Simulation summary

| compound | space group | system | functional | remark | conduction-band effective mass [m_e] |
|---|---|---|---|---|---|
| CaZnSe2 | R-3m, No. 166 | - | HISS | - | 0.33 |
| MgBe5S2Te4 | P3m1, No. 156 | - | vdW-DF2 | - | 0.33 |
| BaSr5Se2Te4 | C2/m, No. 12 | - | r²SCAN | doubtful | 0.39 |
| POBr | P4/nmm | - | LDA | - | 0.17 |
| Ca2LaBiO6 | C2/m, No. 12 | - | GGA-PBEsol | - | 0.56 |
| TiGeO4 | I-4m2, No. 119 | +1.2% biaxial strain in the (001) plane | GGA-PBEsol | doubtful | 1.02 |
| Y4GaAs5 | Imm2, No. 44 | - | HISS+SOC | - | 1.17 |
| SP2O6F2 | P-3 | - | rVV10 | - | 3.32 |